Experiment gives CuInS2 (roquesite, I-42d) a hole mass of 1.3 m_e (Hall effect). DFT-r2SCAN gives CuAu-ordered copper indium sulfide (P-4m2) a direction-averaged hole mass m<sub>h</sub> (harmonic mean) of 0.235 m₀ and a median energy of optical excitations of 4.542 eV.
DFT-PBEsol gives monoclinic In<sub>2</sub>TiF<sub>6</sub> (C2/m) a direction-averaged hole mass m<sub>h</sub> (harmonic mean) of 0.665 m₀ and a median energy of optical excitations of 4.798 eV.